crystal & system & method & remark & result \\
\hline
interface-adjacent O interstitial in the Al$_{2}$O$_{3}$/GaN(0001) heterostructure & 0.0 Å into the GaN from interface 2, the N face, (000-1), of GaN against Al2O3, bonded to 3 Ga at charge +2, bonded to 3 Al at charge -2 & HSE06 & one site in one model; a metastable level; includes a wider rearrangement of the stack; the defect moves or rebonds away from this site; its depth differs with its charge; this method missed its lab check; includes rebonding & vertical level above valence band of GaN (charge +1 to 0) 3.31 eV; relaxation energy after the vertical transition (charge +1 to 0) 2.36 eV; vertical level above valence band of GaN (charge 0 to +1) -0.14 eV; relaxation energy after the vertical transition (charge 0 to +1) 1.10 eV; mass-weighted displacement ΔQ between the charge states (+1/0) 22.0 amu^½ Å \\
gallium vacancy in the vicinity of the interface between a pseudomorphic Al$_{0.5}$Ga$_{0.5}$N layer and GaN(0001) & d = 1.6 Å from interface 1 into Al$_{0.5}$Ga$_{0.5}$N, the Ga face (0001) of GaN against Al$_{0.5}$Ga$_{0.5}$N, 4-fold N coordination & HSE06 & one site in one model; a metastable level; the defect moves or rebonds away from this site; this method missed its lab check; includes rebonding & vertical level above valence band of GaN (charge +3 to +2) 2.02 eV; relaxation energy after the vertical transition (charge +3 to +2) 1.09 eV; vertical level above valence band of GaN (charge +2 to +3) -0.17 eV; relaxation energy after the vertical transition (charge +2 to +3) 1.11 eV; mass-weighted displacement ΔQ between the charge states (+3/+2) 4.1 amu^½ Å \\
interstitial H near the interface of Al2SiO5 on GaN(0001) & 1.8 Å into the amorphous Al2SiO5 from interface 1, the Ga face, (0001), of GaN against Al2SiO5, bonded to 1 O at charge +1, bonded to 1 Si at charge -1 & HSE06 & one site in one model; one charge is only metastable; the H stays a proton, with its electrons on the stack's own atoms; its depth differs with its charge; this method missed its lab check; includes rebonding & vertical level above valence band of GaN (charge 0 to +1) 2.32 eV; relaxation energy after the vertical transition (charge 0 to +1) 2.28 eV; mass-weighted displacement ΔQ between the charge states (+1/0) 6.0 amu^½ Å \\
N vacancy close to the GaN(1-100)/Si$_{3}$N$_{4}$ interface & z = 0.5 Å into GaN, with z = 0 at interface 2, site surrounded by 3 Ga and 1 Si nearest neighbours & HSE06 & one site in one model; one charge is only metastable; this method missed its lab check; includes rebonding & vertical level above valence band of GaN (charge -2 to -1) 2.82 eV; relaxation energy after the vertical transition (charge -2 to -1) 1.40 eV; mass-weighted displacement ΔQ between the charge states (-1/-2) 6.6 amu^½ Å \\
interface-adjacent H interstitial in the HfO$_{2}$/GaN(0001) heterostructure & depth 4.6 Å in amorphous HfO$_{2}$ from interface 2 (N-polar (000-1) GaN/a-HfO$_{2}$), q = +1: bonded to 1 O, q = -1: bonded to 3 Hf & HSE06 & one site in one model; one charge is only metastable; the H stays a proton, with its electrons on the stack's own atoms; this method missed its lab check; includes rebonding & vertical level above valence band of GaN (charge 0 to +1) 2.31 eV; relaxation energy after the vertical transition (charge 0 to +1) 1.69 eV; mass-weighted displacement ΔQ between the charge states (+1/0) 13.2 amu^½ Å \\
interface-adjacent H interstitial in the SiO$_{2}$/GaN(1-100) heterostructure & 1.3 Å into the GaN layer from interface 2, coordination 1 N (q = +1) and 3 Ga (q = -1) & HSE06 & one site in one model; a metastable level; the H stays a proton, with its electrons on the stack's own atoms; this method missed its lab check & vertical level above valence band of GaN (charge 0 to +1) 1.74 eV; relaxation energy after the vertical transition (charge 0 to +1) 1.37 eV; mass-weighted displacement ΔQ between the charge states (+1/0) 4.8 amu^½ Å \\